gas-phase dissociative electron attachment e⁻ + AlMe3(C2H4) → AlMe3⁻ + C2H4; r²SCAN-D4//ωB97X-D3(BJ) (remark: not checked against measurements); 0 K thermochemical limit for the reaction: 0.28 eV
gas-phase ion-pair formation e⁻ + 4-FC6H4NH2 → C6H4F⁺ (SMILES Fc1cc[c]cc1) + NH2⁻ + e⁻, parent molecule: 4-fluoroaniline; r²SCAN-D4//ωB97X-D3(BJ) (remark: not checked against measurements); 0 K thermochemical limit for the reaction: 12.22 eV
loss of Cl⁻ from SnCl2(NH3) on gas-phase electron attachment to leave neutral SnCl(NH3); ωB97M-V//ωB97X-D3(BJ) (remark: not checked against measurements); 0 K thermochemical limit for the reaction: 0.58 eV
dissociative ionization of gaseous TiF(OH) into Ti(OH) + F⁺ + 2 e⁻ by electron impact; ωB97M-V//ωB97X-D3(BJ) (remark: not checked against measurements; a ground state's spin is unsure); 0 K thermochemical limit for the reaction: 24.00 eV
loss of F⁻ from HfF4(OH2) on gas-phase electron attachment to leave neutral HfF3(OH2); B2GP-PLYP-D3(BJ)//ωB97X-D3(BJ) (remark: not checked against measurements); 0 K thermochemical limit for the reaction: 3.62 eV
the gas-phase dissociative ionization e⁻ + nBuOH → nBu + OH⁺ + 2 e⁻, parent molecule: 1-butanol; B2GP-PLYP-D3(BJ)//ωB97X-D3(BJ) (remark: this method's mean absolute error is over its lab check's limit); 0 K thermochemical limit for the reaction: 16.81 eV
dissociative electron capture by SiH3(OCH2CF3) in the gas phase giving SiH3 + OCH2CF3⁻; ωB97M-V//ωB97X-D3(BJ) (remark: not checked against measurements); 0 K thermochemical limit for the reaction: 2.31 eV
the gas-phase dissociative ionization e⁻ + NbOF2 → NbOF⁺ + F + 2 e⁻; ωB97M-V//ωB97X-D3(BJ) (remark: not checked against measurements); 0 K thermochemical limit for the reaction: 14.28 eV
gas-phase ion-pair formation e⁻ + Sn(SiMe3)Cl3 → SnCl3⁻ + SiMe3⁺ + e⁻; B2GP-PLYP-D3(BJ)//ωB97X-D3(BJ) (remark: not checked against measurements); 0 K thermochemical limit for the reaction: 5.23 eV
dissociative ionization of gaseous RhH(PF3) into Rh(PF3) + H⁺ + 2 e⁻ by electron impact; r²SCAN-D4//ωB97X-D3(BJ) (remark: not checked against measurements); 0 K thermochemical limit for the reaction: 16.49 eV
electron-impact ion-pair formation of V⁺ and Br⁻ from gas-phase VBr; B2GP-PLYP-D3(BJ)//ωB97X-D3(BJ) (remark: not checked against measurements); 0 K thermochemical limit for the reaction: 7.04 eV
gas-phase dissociative ionization e⁻ + SiPhCl3 → SiPhCl2⁺ + Cl + 2 e⁻; PBE0-D3(BJ)//ωB97X-D3(BJ) (remark: not checked against measurements); 0 K thermochemical limit for the reaction: 11.46 eV
gas-phase ion-pair formation e⁻ + RuCpMe(CO)2 → RuCp(CO)2⁺ + CH3⁻ + e⁻; B2GP-PLYP-D3(BJ)//ωB97X-D3(BJ) (remark: not checked against measurements); 0 K thermochemical limit for the reaction: 9.36 eV
gas-phase dissociative ionization e⁻ + PH(NHMe)2 → PH(NHMe) + NHMe⁺ (rearranged) + 2 e⁻; PBE0-D3(BJ)//ωB97X-D3(BJ) (remark: not checked against measurements); 0 K thermochemical limit for the reaction: 9.10 eV
gas-phase ion-pair formation e⁻ + ZnH(NEtMe) → ZnH⁻ + NEtMe⁺ (rearranged) + e⁻; B2GP-PLYP-D3(BJ)//ωB97X-D3(BJ) (remark: not checked against measurements); 0 K thermochemical limit for the reaction: 7.49 eV
gas-phase negative ion formation via e⁻ + SiH3F → SiH2F⁻ + H; CCSD(T)//ωB97X-D3(BJ) (remark: not checked against measurements); 0 K thermochemical limit for the reaction: 2.55 eV
gas-phase electron-impact dissociative ionization e + GaH2Cl → GaHCl⁺ + H + 2e; CCSD(T)//ωB97X-D3(BJ) (remark: not checked against measurements); 0 K thermochemical limit for the reaction: 10.88 eV
gas-phase electron-impact dissociative ionization e + C2H2 → C2H⁺ + H + 2e, parent molecule: acetylene; ωB97M-V//ωB97X-D3(BJ); 0 K thermochemical limit for the reaction: 17.25 eV
gas-phase electron-impact dissociative ionization e + InCl(OH) → In(OH)⁺ + Cl + 2e; B2GP-PLYP-D3(BJ)//ωB97X-D3(BJ) (remark: not checked against measurements); 0 K thermochemical limit for the reaction: 11.05 eV
gas-phase ion-pair formation e⁻ + ZnCl2(NHMe2) → ZnCl(NHMe2)⁺ + Cl⁻ + e⁻; PBE0-D3(BJ)//ωB97X-D3(BJ) (remark: not checked against measurements); 0 K thermochemical limit for the reaction: 6.95 eV
gas-phase dissociative ionization e⁻ + Mg(OMe) → Mg⁺ + OCH3 + 2 e⁻; PBE0-D3(BJ)//ωB97X-D3(BJ) (remark: not checked against measurements); 0 K thermochemical limit for the reaction: 9.95 eV
gas-phase negative ion formation via e⁻ + SiFClBr → SiFCl⁻ + Br; ωB97M-V//ωB97X-D3(BJ) (remark: not checked against measurements); 0 K thermochemical limit for the reaction: 1.16 eV
gas-phase dissociative electron attachment e⁻ + AlCl(NMe2) → AlCl + NMe2⁻; CCSD(T)//ωB97X-D3(BJ) (remark: not checked against measurements); 0 K thermochemical limit for the reaction: 1.42 eV
the gas-phase dissociative ionization e⁻ + RhH(PF3) → RhH⁺ + PF3 + 2 e⁻; CCSD(T)//ωB97X-D3(BJ) (remark: not checked against measurements); 0 K thermochemical limit for the reaction: 10.63 eV